| Compound | Symmetry | System | Method | Result | experiment |
|---|---|---|---|---|---|
| HfSSe | P21/m | -0.8% uniaxial strain along [001] | PBE+D3(BJ) | strain energy 0.608 meV/atom; tension-positive uniaxial stress -0.996 GPa | - |
| Fe2 Ni1 Pt3 | No. 10 | shear strain of +4.5% between the [001] and [010] directions | GGA-PBE | average nearest-neighbor distance ⟨d_NN⟩ 2.620 angstrom; shortest Ni–X distance (X in the first shell) 2.639 angstrom; maximum distance from Ni to its first-shell neighbors 2.745 angstrom | - |
| orthorhombic Mn₃V₂O₈ | - | - | PBE+U | ΔE_f -2.3 eV per atom | - |
| MoVN2 | P-6m2 | on the lattice of MoNbN2 | rSCAN | density of electronic states g(E) within roughly 0.2 eV on either side of the Fermi level 0.519 states/eV per atom; mean Fermi speed 3.061 10⁵ m/s | - |
| 4H-SiC | P63mc | +1% biaxial strain in the (0001) plane | GGA-PBEsol | minimum optical phonon frequency ω_min at the Γ point (imaginary modes negative) 188.7 1/cm; ⟨ε_∞⟩ 7.253 | unstrained SiC (4H, P63mc): electronic permittivity 6.78 (along c) |
| O4 Si1 Sn1 | No. 65 | - | GW (G0W0@PBE) | theoretical energy gap 4.4 eV | - |
| Ge2 N4 Si1 | No. 122 | biaxially strained by -0.5% in the (001) plane | GGA-PBEsol | out-of-plane strain normal to (001) 0.562 % | - |
| CoPdSi2 | P21 | - | r²SCAN | density of electronic states g(E) within roughly 0.2 eV on either side of the Fermi level 0.400 states/eV per atom | - |